Calculated properties

Q: What does ωB97M-V/SMD//B3LYP-D4 with 12 explicit outer waters and a learned potential's vibrations give for the aqueous conversion of [Ga(C5H8NO2)(H2O)4]²⁺ (octahedral, singlet, ligand bound by 1 amine N and 1 carboxyl O) to [Ga(C5H9NO2)(OH)(H2O)4]²⁺ (octahedral, singlet, ligand bound by 1 carboxyl O, protonated at amine N) (balanced by liquid water; ligand, in any protonation state: L-prolinate) (remark: not checked against measurements; unsure by about 10 kJ/mol)?
A: The standard Gibbs free energy change at 25 °C is 26.0 kJ/mol.

Q: What does PBE0-D3(BJ)/SMD//B3LYP-D4 with no outer waters give for the aqueous conversion of [WO(C2H3O2)(OH)2(H2O)2] (distorted octahedral, doublet, ligand bound by 1 carboxyl O) to [WO(C2H3O2)(OH)2(H2O)] (trigonal bipyramidal, doublet, ligand bound by 1 carboxyl O) (balanced by liquid water; ligand, in any protonation state: acetate) (remark: not checked against measurements)?
A: The standard Gibbs free energy change at 25 °C is 10.4 kJ/mol.

Q: What does PBE0-D3(BJ)/SMD//B3LYP-D4 with no outer waters give for the aqueous conversion of [Zr(C4H5NO4)(OH)2(H2O)2] (pentagonal bipyramidal, singlet, ligand bound by 1 amine N and 2 carboxyl O) to [Zr(C4H5NO4)(OH)2(H2O)] (octahedral, singlet, ligand bound by 1 amine N and 2 carboxyl O) (balanced by liquid water; ligand, in any protonation state: iminodiacetate) (remark: not checked against measurements)?
A: The standard Gibbs free energy change at 25 °C is 3.3 kJ/mol.

Q: What does LC-ωPBE-D3(BJ)/SMD//B3LYP-D4 with no outer waters give for the aqueous conversion of [Ru(C3H2O4)2(H2O)2]²⁻ (octahedral, singlet, ligand bound by 4 carboxyl O) to [Ru(C3H2O4)2(H2O)3]²⁻ (octahedral, singlet, ligand bound by 3 carboxyl O) (balanced by liquid water; ligand, in any protonation state: malonate) (remark: not checked against measurements)?
A: The standard Gibbs free energy change at 25 °C is 16.9 kJ/mol.